Formula  Case  Method  Remark  Result
a-SiO2 (4.1 OH/nm²)  reaction [C2H3O2]* + AlMe2(OiPr) → Me* + [C2H3O2]AlMe(OiPr) (AlMe2(OiPr) = isopropoxodimethylaluminium) at a full inhibitor layer of acetic acid (bound by AcOH + OH* → C2H3O2* + H2O; 3.4 per nm²), supercell area 1.45 nm², p_gas = 10 Pa  transition-state theory on HSE06-D3(BJ)//r2SCAN+rVV10  not checked against measurements; an unconfirmed saddle; one patch of a glass that a learned potential made; the slab has a lower form; with estimated vibrations  log10 of the net turnover frequency in s⁻¹ at 150 °C, neglecting competing reactions -8.4; log10 of the net turnover frequency in s⁻¹ at 250 °C, neglecting competing reactions -7.2; log10 of the net turnover frequency in s⁻¹ at 350 °C, neglecting competing reactions -6.6
non-crystalline Si3N4 with 4.3 surface NH2 and 4.3 surface NH per square nanometer  reaction EtSH → SEt* + H* (by S-H scission, opening one of the surface's Si-N bonds; EtSH = ethanethiol), supercell area 1.16 nm², p_gas = 10 Pa  transition-state theory on r2SCAN+rVV10  this method missed its lab check on sticking probabilities; its edge-sharing tetrahedra may be unusually reactive; one patch of a glass that a learned potential made; the product can fall back, so it assumes a further step that takes 1 s; the slab has a lower form; with estimated vibrations  log10 of the net turnover frequency in s⁻¹ at 150 °C, neglecting competing reactions -8.4; log10 of the net turnover frequency in s⁻¹ at 250 °C, neglecting competing reactions -9.4; log10 of the net turnover frequency in s⁻¹ at 350 °C, neglecting competing reactions -10.1; log10 of the net turnover frequency in s⁻¹ at 450 °C, neglecting competing reactions -10.6